Simulation summary

Q: What does r²SCAN give for CsCl-type RuAl(110) under a thin melt-quenched SiO2 layer (layer of 39 atoms per nm², mean of 2 samples, 101 Å² surface cell) (remark: a learned potential made the layer)?
A: The mean Al–O bond distance across the interface between added atoms and substrate is 1.97 Å, the mean Ru–O bond distance across the interface between added atoms and substrate is 2.30 Å and the mean Ru–Si bond distance across the interface between added atoms and substrate is 2.63 Å.

Q: What does r²SCAN give for C1 (fluorite) AuAl2(110) with one O* adsorbate per cell (in-plane cell area 153 Å²) (remark: the bare face reconstructs in this cell)?
A: The mean Al–O bond distance across the interface between added atoms and substrate is 1.72 Å.

Task: estimate the r²SCAN result for O/Al(111) (fcc Al) at 8.1 O atoms/nm² after random deposition and annealing (mean value from 2 model surfaces, 111 Å² per periodic surface cell).
Answer: mean Al–O bond distance across the interface between added atoms and substrate 1.82 Å

Task: estimate the r²SCAN result for CsCl-type RuAl(110) + 15.9 O/nm² (random deposition, annealed) (mean value from 2 model surfaces, 101 Å² per periodic surface cell).
Answer: mean Al–O bond distance across the interface between added atoms and substrate 1.79 Å and mean Ru–O bond distance across the interface between added atoms and substrate 2.13 Å